Compound	Symmetry	Case	Theory	Remark	Result	expt.
C$_{16}$H$_{22}$O$_{8}$	P$\bar{1}$	-	HSE06+D3(BJ)	-	computed smallest valence-to-conduction band gap at the same k-point 3.969 eV	-
lonsdaleite silicon	-	-	SCC-DFTB (tight binding)	-	computed smallest valence-to-conduction band gap at the same k-point 1.256 eV	Si (phase not stated): smallest direct gap = 3.4 eV (4.2 K, at the Γ point)
NaLi$_{2}$AcP$_{2}$ (sodium lithium actinium phosphide)	P$\bar{3}$m1	+1.6% uniaxial strain parallel to [0001]	HSE12	-	computed smallest valence-to-conduction band gap at the same k-point 2.066 eV; median optical transition energy 5.001 eV	-
sulfur	P3$_{2}$21	under an applied pressure of 1 GPa	HSE06+D3	-	computed smallest valence-to-conduction band gap at the same k-point 3.416 eV; reciprocal of the direction-averaged inverse hole effective mass 1.466 m_e	-
CuCoSnSe$_{4}$ (copper cobalt tin selenide)	Imma	(001) plane strained biaxially by +3%, remaining dimensions unchanged	HSE06	-	computed smallest valence-to-conduction band gap at the same k-point 0.803 eV; ΔE vs. the undeformed cell 17.99 meV per atom; average in-plane stress (σ$_{xx}$ + σ$_{yy}$)/2 (tensile > 0) 4.240 GPa	-
CsRbLa$_{2}$O$_{4}$ (cesium rubidium lanthanum oxide)	P$\bar{6}$m2	-	HSE06	-	computed smallest valence-to-conduction band gap at the same k-point 4.528 eV	-
CBrN	Pmmn	-	DD-r2SCANH	-	computed smallest valence-to-conduction band gap at the same k-point 8.711 eV	-
tin dioxide	P2$_{1}$	-	DD-RSH-CAM	-	computed smallest valence-to-conduction band gap at the same k-point 5.672 eV	SnO2 (P42/mnm): band gap = 3.5 eV (approximate)
NaLaIn2I6	R3	-	vdW-DF-C09	doubtful: it relaxed to a cell whose proportions differ from the given one's by over 8%	computed smallest valence-to-conduction band gap at the same k-point 2.615 eV	-
C$_{16}$H$_{2}$Br$_{2}$F$_{10}$N$_{4}$	P$\bar{1}$	under an applied pressure of 2 GPa	AM05	-	computed smallest valence-to-conduction band gap at the same k-point 1.875 eV	-
Li$_{4}$UO$_{5}$ (lithium uranium oxide)	I4/m	(001)-plane biaxial strain: +1.5%	DD-r2SCANH	-	computed smallest valence-to-conduction band gap at the same k-point 5.102 eV	-
CuAu-ordered Ga$_{2}$PAs	-	(001)-plane biaxial strain: +1%	WC	-	computed smallest valence-to-conduction band gap at the same k-point 0.802 eV	GaP0.5As0.5 (alloy, F-43m): smallest direct gap = 2.04 eV (polycrystal, 1e+17 carriers per cm³, 300 K, electroreflectance)